Simulation summary

ωB97X-D3(BJ) gives the transition state of the gas-phase reaction Hf(CH3)2Cp2 + HOSiH2OSiH2OH → Hf(OSiH2OSiH2OH)(CH3)Cp2 + CH4 (singlet path; path: proton relay through the neighboring OH; second reactant: a molecular model of a pair of neighbouring silanols; surface modeled: silica) a magnitude of the imaginary wavenumber of 515 cm-1, a bond length d_C–H of the additional bond between the two reacting species of 1.53 angstrom, a Mayer bond order of the additional C–H bond between the two reactants of 0.37 and a Hirshfeld charge of the first reactant fragment of 0.11 e.

transition-state theory on optB88-vdW//r2SCAN+rVV10 gives the reaction OH* + PhPO3H2 → C6H6O3P* + H2O (with further changes of bonds; PhPO3H2 = phenylphosphonic acid) on amorphous HfO2 with 6.7 OH per 100 Å² of surface (1.19 nm² surface unit cell, gas-phase pressure of 10 Pa) (remark: r2SCAN+rVV10 missed its lab check on sticking probabilities; one patch of a glass that a learned potential made; other bonds change too; with estimated vibrations) a log10 of the net turnover frequency in s⁻¹ at 150 °C, neglecting competing reactions of 4.3, a log10 of the net turnover frequency in s⁻¹ at 250 °C, neglecting competing reactions of 4.3, a log10 of the net turnover frequency in s⁻¹ at 350 °C, neglecting competing reactions of 4.2 and a log10 of the net turnover frequency in s⁻¹ at 450 °C, neglecting competing reactions of 4.2.

collision-limit rate theory on ωB97M-V//ωB97X-D3(BJ) gives the gas-phase oxidative addition CoCp(CO) + SiH2Cl2 → CoH(SiHCl2)Cp(CO) (remark: this method missed its lab check on rates; no saddle was found, and the real rate may be far lower; needs a change of spin, so may be far slower; may be far slower at low pressure) a decadic logarithm of an upper limit on the high-pressure rate constant k_∞ (cm³ molecule⁻¹ s⁻¹) on the singlet potential energy surface at 100 °C of -9.5, a decadic logarithm of an upper limit on the high-pressure rate constant k_∞ (cm³ molecule⁻¹ s⁻¹) on the singlet potential energy surface at 200 °C of -9.5, a decadic logarithm of an upper limit on the high-pressure rate constant k_∞ (cm³ molecule⁻¹ s⁻¹) on the singlet potential energy surface at 300 °C of -9.5 and a decadic logarithm of an upper limit on the high-pressure rate constant k_∞ (cm³ molecule⁻¹ s⁻¹) on the singlet potential energy surface at 400 °C of -9.6.

r2SCAN on r2SCAN+rVV10 geometries predicts that a surface Ru atom (bonded to H and 9 Ru, and to C of the adsorbate; level with the adsorbate-free surface's top heavy atom; one of 2 alike) beside reacted SiMe3(NHSiMe3) (split into C5H16NSi2 (on Ru) and CH3 (on Ru)) on Ru(0001) (clean surface) (areal coverage of 0.99 per square nanometer) (remark: other products may be lower) has a Ru Bader charge (ground state) of 0.04 e and a QTAIM charge of Ru in the presence of the core hole, including the hole's charge of -0.23 e.

r2SCAN+rVV10 + harmonic transition-state theory on rescaled r2SCAN geometries and vibrations gives Cl migration by the interstitial mechanism in TiAl3 (space group I4/mmm) (in the fastest direction, within the (001) plane, under 1 bar of Cl2, as if the solution stayed dilute and no compound formed) (remark: not checked against measurements) a log10 permeability in atoms/(m·s) at 100 °C of -34.8, a log10 permeability in atoms/(m·s) at 400 °C of -11.5 and a log10 permeability in atoms/(m·s) at 800 °C of -0.6.

rev-vdW-DF2 predicts that layer of Cl adatoms on the (111) surface of NiSi with mixed Ni-Si termination (slab cell with a surface area of 1.16 nm²) has a φ (coverage 6.9 nm⁻²) of 5.57 eV, a q_Bader per adsorbate (average, 6.9 nm⁻²) of -0.68 e, a φ (coverage 8.6 nm⁻²) of 5.62 eV, a q_Bader per adsorbate (average, 8.6 nm⁻²) of -0.67 e, a φ (coverage 10.4 nm⁻²) of 5.72 eV and a q_Bader per adsorbate (average, 10.4 nm⁻²) of -0.67 e.

RPBE gives the Si adatom on Si-terminated C40 NbSi2(10-10) (top atoms shifted to the lowest form found in the cut's own cell) (remark: the same calculation in r2SCAN missed its lab check on pure metals' adatoms) a hopping barrier along [010] of 0.86 eV, a diffusion activation energy parallel to [010], including the defect formation energy, for the stoichiometric crystal at 300 °C of 1.05 eV, a diffusion barrier E_m perpendicular to [010] of 0.86 eV and a diffusion activation energy normal to [010], including the defect formation energy, for the stoichiometric crystal at 300 °C of 1.04 eV.

vdW-DF2 predicts that atomic O adsorbed on TiN(111), with a full layer of F in the places of the next N (surface concentration 1.08E14 cm-2) (remark: an idealized termination; a bond of the surface opens) has a shortest adsorbate–surface O–Ti distance of 1.97 angstrom.

ωB97M(2)//PBE0-D3(BJ) gives the gas-phase reaction AlH(CH3)Br → AlHBr + CH3 (remark: not checked against measurements) an enthalpy of reaction at 298 K of 349.3 kJ mol⁻¹.

LDA on r2SCAN geometries predicts that slip by 1/2[1-10] on the (110) plane in AlSb (space group F-43m) (remark: not checked against measurements) has a γ_us (normal and lateral relaxation) of 912 mJ/m².

r2SCAN+rVV10//rev-vdW-DF2 gives Ti(cyclo[CCHCHCHCH]) adsorbed on Si-terminated C54-TiSi2(111) precovered with 2.2 Ti(Cp) per nm² (1.82 nm² cell) (remark: the same calculation in rev-vdW-DF2 missed its lab check on clean surfaces) an E_form (ref. Ti(s), CH4(g), H2(g)) of 5.37 eV.

ωB97M-V without VV10//ωB97X-D3(BJ) predicts that gaseous OCH2CF3 (name: 2,2,2-trifluoroethoxyl radical) has a net dipole moment of 2.18 D.